DFT results

Formula	System	Functional	Remark	Magnitude of the ⁷¹Ga quadrupole coupling constant C_Q, averaged over 10 sites where the metal is Ga [MHz]	Smallest absolute ⁷¹Ga NQCC (C_Q) across 10 sites where that atom is Ga [MHz]	Largest magnitude of the ⁷¹Ga quadrupole coupling constant C_Q over 10 sites where the metal is Ga [MHz]	1σ dispersion of the absolute quadrupole coupling constant C_Q of gallium-71 over 10 sites occupied by gallium [MHz]
a-In–Ga–Zn–O with cation ratio In:Ga:Zn = 1:3:2	nearest metal to an H on metal at an O vacancy holding two H (charge 0)	HSE06 on r2SCAN geometries	such values missed their lab check; a learned potential made the glass; some sites aren't minima in HSE06; some sites include a lasting rearrangement of the glass	18.9	8.5	28.9	7.3